Simulation summary

According to DFT-r2SCAN, Ca2Pd3Sn4 (Cmce) has a permittivity at 633 nm (ε1) of -8.7 and a permittivity at 633 nm (ε2) of 14.